Compound & Case & Functional & Remark & Result \\
\hline
the first transition state in the aqueous cleavage of the In-P bond of InCl2(H2O)-PH2 (a cluster model of InP) by H3PO4 & 3 further explicit waters, etchant at 1 mol/L, a path on which the metal first binds the new group; at this point: In-O forms & B3LYP-D4/C-PCM & - & In-P distance (bond to the leaving group) 2.502 Å; magnitude of the imaginary frequency 46 cm-1; In-O distance (forming bond) 2.673 Å; angle between the forming bond and the bond to the leaving group 85 degrees \\
amorphous In-Ga-Zn-O (In:Ga:Zn = 10:1:1) & O atom (bonded to 2 In and 1 Ga; 3.95 Å from the defect) at interstitial H (charge -1; as a hydroxyl; nearest metals Zn at 2.5 Å, In at 2.6 Å, In at 2.7 Å, In at 3.4 Å and In at 3.6 Å) & LAK on r2SCAN geometries & such values missed their lab check; a learned potential made the glass; it may ionize in a larger cell; metals trap two of the electrons, and in HSE06 such forms are almost never as stable as charge +1; includes a lasting rearrangement of the glass & quadrupole coupling C_Q of ¹⁷O 5.13 MHz \\
clean TiN(100) surface & reaction Ru(EtCp)2 → C14H17Ru* + H* (by C-H scission, on the surface's metal atoms; Ru(EtCp)2 = bis(ethylcyclopentadienyl)ruthenium) at a full inhibitor layer of butyltrihydroxysilane (bound by Si(nBu)(OH)3 → SiC4H11O3* + ½ H2; 5.6 per nm²), 1.78 nm² cell & rev-vdW-DF2//r2SCAN+rVV10 & not checked against measurements; a surface atom is drawn up, over an unknown barrier; from a constrained structure, not a true saddle & transition-state energy (relative to the separated reactants) 8.58 eV; shift of the transition-state energy by the inhibitor (inhibited less uninhibited surface, each at its best site) 8.10 eV \\
monolayer GaS on a polar monolayer of α-In2Se3 & 2×2 on √3×√3 cells, rotated by 30°, the polar layer strained to fit, the polar layer's dipole towards GaS, which lies on its fourfold side & rev-vdW-DF2 & not checked against measurements & interlayer binding energy 12.18 meV/Å²; interlayer spacing between the facing atomic planes 3.390 Å; electrostatic potential step (vacuum above minus below) 1.160 V \\
amorphous Ta2O5 with 4.7 OH per nm², carrying the product of Mo(CO)6 → Mo(CO)5* + CO & reaction Mo(CO)5* + H2 → Mo(CO)5(H2) (which leaves the surface), 1.27 nm² cell & HSE06-D3(BJ)//r2SCAN+rVV10 & not checked against measurements; one patch of a glass that a learned potential made; the slab has a lower form & activation barrier (from the adsorbed state) 0.77 eV; transition-state energy (relative to the separated reactants) 0.62 eV; reaction energy (from the separated reactants to the adsorbed products) 0.25 eV; reaction energy (from the separated reactants to the separated products) 1.16 eV; desorption energy of the gaseous product 0.91 eV \\
hydrolysis of the Si–N bond in the silicon nitride cluster model Si(NH2)3-NH2 by water in aqueous solution & 3 further explicit waters, in pure water, associative path & DLPNO-CCSD(T)/CBS//B3LYP-D4 plus ωB97M-V/SMD solvation & this method missed its lab check; the change with temperature is unreliable; ωB97M-V's Si-N barriers are far below those from measured etch rates & log10 of the Eyring rate per bond in s⁻¹ (80 °C, in pure water) -0.8; log10 of the Eyring rate per bond in s⁻¹ (160 °C, in pure water) 0.3 \\
clean α-MoO3(010) & ligand transfer O* + COCl2 → O-COCl* + Cl*, which hands Cl to a top Mo atom (originally bonded to 6 O), 1.29 nm² cell & transition-state theory on HSE06-D3(BJ)//r2SCAN+rVV10 & not checked against measurements; the slab may be too thin & log10 of the rate of crossing the barrier in s⁻¹ (from the gas at 1 Torr, per free site, 150 °C) -19.7; log10 of the rate of crossing the barrier in s⁻¹ (from the gas at 1 Torr, per free site, 250 °C) -15.8; log10 of the rate of crossing the barrier in s⁻¹ (from the gas at 1 Torr, per free site, 350 °C) -13.0; log10 of the rate constant of crossing the barrier in s⁻¹ (from the adsorbed state, 150 °C) -11.6; log10 of the rate constant of crossing the barrier in s⁻¹ (from the adsorbed state, 250 °C) -7.0; log10 of the rate constant of crossing the barrier in s⁻¹ (from the adsorbed state, 350 °C) -4.0 \\
gaseous Cu(vtms) & name: (vinyltrimethylsilane)copper & binary-encounter-Bethe (BEB) theory on Hartree-Fock orbitals with an ωB97M-V threshold & not checked against measurements; Hartree-Fock's electronic state may differ from DFT's & electron-impact ionization rate coefficient (Maxwellian electrons, kT = 2 eV) 2.1e-15 m³/s; electron-impact ionization rate coefficient (Maxwellian electrons, kT = 3 eV) 8.3e-15 m³/s; electron-impact ionization rate coefficient (Maxwellian electrons, kT = 5 eV) 3.3e-14 m³/s; electron-impact ionization rate coefficient (Maxwellian electrons, kT = 10 eV) 1.4e-13 m³/s \\